Simulation summary

zirconium nitride fluoride in R-3m; r2SCAN, of the electrons alone, at long wavelengths; birefringence 0.388; refractive index 2.337